Calculated properties

Hf5AgSn3 (space group P63/mcm) | r2SCAN | lightness (L*) 75 | CIELAB a* 1 | b* 3 | CIELAB chroma C* 3
Ir4InB4 (space group P42/n) | r2SCAN | lightness (L*) 74 | CIELAB a* 0.00 | b* 0.00 | CIELAB chroma C* 0.00
Y2Ir12P7 (space group P-3) | r2SCAN | lightness (L*) 73 | CIELAB a* -1 | b* -2 | CIELAB chroma C* 3
Chevrel MgMo6S8 | r2SCAN | lightness (L*) 72 | CIELAB a* 3 | b* 6 | CIELAB chroma C* 7
LaYSb (space group I4/mmm) | r2SCAN+rVV10 | lightness (L*) 65 | CIELAB a* 2 | b* -6 | CIELAB chroma C* 6
Sr2Pt (space group P-62m) | r2SCAN | lightness (L*) 77 | CIELAB a* 1 | b* 25 | CIELAB chroma C* 25
La3GaO (space group Pm-3m) | r2SCAN+rVV10 | lightness (L*) 82 | CIELAB a* 4 | b* 0.00 | CIELAB chroma C* 4
Mg4RhIrIn2 (space group P-6m2) | r2SCAN | lightness (L*) 79 | CIELAB a* -4 | b* 6 | CIELAB chroma C* 7
Pt2As (space group P63/mmc) | r2SCAN | lightness (L*) 81 | CIELAB a* 0.00 | b* 7 | CIELAB chroma C* 7
Hf4IrAu (space group P4/mmm) | r2SCAN | lightness (L*) 77 | CIELAB a* 0.00 | b* 3 | CIELAB chroma C* 3
dinickel silicide (Ni2Si) (space group Pmmn) | r2SCAN | lightness (L*) 79 | CIELAB a* -2 | b* 8 | CIELAB chroma C* 8
Mg7In2 (space group P-31m) | r2SCAN | lightness (L*) 96 | CIELAB a* 0.00 | b* -1 | CIELAB chroma C* 1
Y4PtPSe2 (space group P2/m) | r2SCAN | lightness (L*) 55 | CIELAB a* -3 | b* -14 | CIELAB chroma C* 14
Ta3Nb2In (space group C2/m) | r2SCAN | lightness (L*) 79 | CIELAB a* 1 | b* 7 | CIELAB chroma C* 7
Zr2MnZn (space group P4/mmm) | r2SCAN | lightness (L*) 77 | CIELAB a* 0.00 | b* 7 | CIELAB chroma C* 7
V12IrGe3 (space group Pmmm) | r2SCAN | lightness (L*) 83 | CIELAB a* 0.00 | b* 3 | CIELAB chroma C* 3